DFT results

| Formula | Space group | Functional | Result |
|---|---|---|---|
| TiMn₅Co₆ | No. 71 | DFT-r2SCAN | plasma frequency 3.15 eV; rms Fermi velocity 2.62 ×10⁵ m/s; resistivity times mean free path 15.6 ×10⁻¹⁶ Ω m²; lowest plasma frequency 2.92 eV; highest plasma frequency 3.36 eV; resistivity times mean free path along best axis 13.9 ×10⁻¹⁶ Ω m² |
| TaAu8 | I4/mmm | DFT-r2SCAN | plasma frequency 5.25 eV; rms Fermi velocity 7.01 ×10⁵ m/s; resistivity times mean free path 13.4 ×10⁻¹⁶ Ω m²; lowest plasma frequency 4.71 eV; highest plasma frequency 6.20 eV; resistivity times mean free path along best axis 9.26 ×10⁻¹⁶ Ω m² |
| MnCu8 | I4/mmm | DFT-r2SCAN | plasma frequency 5.48 eV; rms Fermi velocity 5.94 ×10⁵ m/s; resistivity times mean free path 10.5 ×10⁻¹⁶ Ω m²; lowest plasma frequency 5.19 eV; highest plasma frequency 6.02 eV; resistivity times mean free path along best axis 9.17 ×10⁻¹⁶ Ω m² |
| HfPd6Bi | P4/mmm | DFT-r2SCAN | plasma frequency 3.12 eV; rms Fermi velocity 4.13 ×10⁵ m/s; resistivity times mean free path 22.9 ×10⁻¹⁶ Ω m²; lowest plasma frequency 2.60 eV; highest plasma frequency 3.35 eV; resistivity times mean free path along best axis 19.6 ×10⁻¹⁶ Ω m² |
| CaY₃S₄ | No. 139 | DFT-r2SCAN | plasma frequency 5.33 eV; rms Fermi velocity 8.35 ×10⁵ m/s; resistivity times mean free path 15.2 ×10⁻¹⁶ Ω m²; lowest plasma frequency 3.58 eV; highest plasma frequency 6.01 eV; resistivity times mean free path along best axis 12.2 ×10⁻¹⁶ Ω m² |
| Ho₂Ni₃Si₅ | No. 72 | DFT-r2SCAN | plasma frequency 3.33 eV; rms Fermi velocity 5.16 ×10⁵ m/s; resistivity times mean free path 24.6 ×10⁻¹⁶ Ω m²; lowest plasma frequency 2.66 eV; highest plasma frequency 3.70 eV; resistivity times mean free path along best axis 19.9 ×10⁻¹⁶ Ω m² |
| Ta6Mo5Au | Immm | DFT-r2SCAN | plasma frequency 3.70 eV; rms Fermi velocity 4.29 ×10⁵ m/s; resistivity times mean free path 17.0 ×10⁻¹⁶ Ω m²; lowest plasma frequency 3.47 eV; highest plasma frequency 4.02 eV; resistivity times mean free path along best axis 14.8 ×10⁻¹⁶ Ω m² |
| Ag₃FeBr₂F₆ | No. 5 | r2SCAN+U | plasma frequency 0.77 eV; rms Fermi velocity 1.08 ×10⁵ m/s; resistivity times mean free path 106 ×10⁻¹⁶ Ω m²; lowest plasma frequency 0.45 eV; highest plasma frequency 0.94 eV; resistivity times mean free path along best axis 79.8 ×10⁻¹⁶ Ω m² |
| TiCrMn₂ | No. 225 | DFT-r2SCAN | plasma frequency 5.16 eV; rms Fermi velocity 4.18 ×10⁵ m/s; resistivity times mean free path 9.09 ×10⁻¹⁶ Ω m²; spin polarisation of current 61 % |
| ZrCo₃As₂ | No. 12 | DFT-r2SCAN | plasma frequency 1.59 eV; rms Fermi velocity 1.84 ×10⁵ m/s; resistivity times mean free path 40.3 ×10⁻¹⁶ Ω m²; lowest plasma frequency 1.15 eV; highest plasma frequency 2.02 eV; resistivity times mean free path along best axis 27.5 ×10⁻¹⁶ Ω m² |
| Ca₃MgAg₄ | No. 123 | DFT-r2SCAN | plasma frequency 5.32 eV; rms Fermi velocity 6.94 ×10⁵ m/s; resistivity times mean free path 13.2 ×10⁻¹⁶ Ω m²; lowest plasma frequency 5.29 eV; highest plasma frequency 5.38 eV; resistivity times mean free path along best axis 12.1 ×10⁻¹⁶ Ω m² |
| Rh₂WO₆ | No. 136 | DFT-r2SCAN | plasma frequency 0.23 eV; rms Fermi velocity 1.20 ×10⁵ m/s; lowest plasma frequency 0.23 eV; highest plasma frequency 0.24 eV |
| Sr3TcO6 | P21/c | DFT-r2SCAN | plasma frequency 0.61 eV; rms Fermi velocity 1.03 ×10⁵ m/s; resistivity times mean free path 160 ×10⁻¹⁶ Ω m²; lowest plasma frequency 0.48 eV; highest plasma frequency 0.67 eV; resistivity times mean free path along best axis 142 ×10⁻¹⁶ Ω m² |
| YTaRh2 | P4/mmm | DFT-r2SCAN | plasma frequency 4.18 eV; rms Fermi velocity 3.98 ×10⁵ m/s; resistivity times mean free path 12.8 ×10⁻¹⁶ Ω m²; lowest plasma frequency 2.57 eV; highest plasma frequency 4.79 eV; resistivity times mean free path along best axis 10.1 ×10⁻¹⁶ Ω m² |
| Sc₄C₂SbTe | No. 187 | DFT-r2SCAN | plasma frequency 3.67 eV; rms Fermi velocity 5.55 ×10⁵ m/s; resistivity times mean free path 24.3 ×10⁻¹⁶ Ω m²; lowest plasma frequency 0.40 eV; highest plasma frequency 4.48 eV; resistivity times mean free path along best axis 16.4 ×10⁻¹⁶ Ω m² |
| Sr₂MgTaO₆ | No. 225 | DFT-r2SCAN | plasma frequency 2.04 eV; rms Fermi velocity 2.59 ×10⁵ m/s; resistivity times mean free path 31.8 ×10⁻¹⁶ Ω m²; spin polarisation of current -100 % |
| MgAgZn | No. 71 | DFT-r2SCAN | plasma frequency 7.31 eV; rms Fermi velocity 11.5 ×10⁵ m/s; resistivity times mean free path 11.2 ×10⁻¹⁶ Ω m²; lowest plasma frequency 7.02 eV; highest plasma frequency 7.77 eV; resistivity times mean free path along best axis 9.73 ×10⁻¹⁶ Ω m² |
| LaAu₉Ga₃ | No. 12 | DFT-r2SCAN | plasma frequency 4.67 eV; rms Fermi velocity 6.94 ×10⁵ m/s; resistivity times mean free path 16.6 ×10⁻¹⁶ Ω m²; lowest plasma frequency 4.31 eV; highest plasma frequency 5.24 eV; resistivity times mean free path along best axis 13.8 ×10⁻¹⁶ Ω m² |
| Ca₂NiSi | No. 38 | DFT-r2SCAN | plasma frequency 2.71 eV; rms Fermi velocity 4.17 ×10⁵ m/s; resistivity times mean free path 29.8 ×10⁻¹⁶ Ω m²; lowest plasma frequency 1.47 eV; highest plasma frequency 4.07 eV; resistivity times mean free path along best axis 13.8 ×10⁻¹⁶ Ω m² |
| Mg₂ZrPd | No. 216 | DFT-r2SCAN | plasma frequency 1.11 eV; rms Fermi velocity 2.49 ×10⁵ m/s; resistivity times mean free path 128 ×10⁻¹⁶ Ω m² |
| BaPd₄B | No. 62 | DFT-r2SCAN | plasma frequency 2.82 eV; rms Fermi velocity 4.76 ×10⁵ m/s; resistivity times mean free path 31.1 ×10⁻¹⁶ Ω m²; lowest plasma frequency 1.92 eV; highest plasma frequency 3.67 eV; resistivity times mean free path along best axis 19.6 ×10⁻¹⁶ Ω m² |
| Zr5S4 | I4/m | DFT-r2SCAN | plasma frequency 2.30 eV; rms Fermi velocity 2.37 ×10⁵ m/s; resistivity times mean free path 24.7 ×10⁻¹⁶ Ω m²; lowest plasma frequency 2.24 eV; highest plasma frequency 2.34 eV; resistivity times mean free path along best axis 24.2 ×10⁻¹⁶ Ω m² |
| PdCu₆Zn₂ | No. 12 | DFT-r2SCAN | plasma frequency 7.76 eV; rms Fermi velocity 9.92 ×10⁵ m/s; resistivity times mean free path 8.50 ×10⁻¹⁶ Ω m²; lowest plasma frequency 6.40 eV; highest plasma frequency 8.42 eV; resistivity times mean free path along best axis 7.33 ×10⁻¹⁶ Ω m² |
| Sc₅Fe₂Ag | No. 140 | DFT-r2SCAN | plasma frequency 1.99 eV; rms Fermi velocity 1.87 ×10⁵ m/s; resistivity times mean free path 26.8 ×10⁻¹⁶ Ω m²; lowest plasma frequency 1.87 eV; highest plasma frequency 2.04 eV; resistivity times mean free path along best axis 25.0 ×10⁻¹⁶ Ω m² |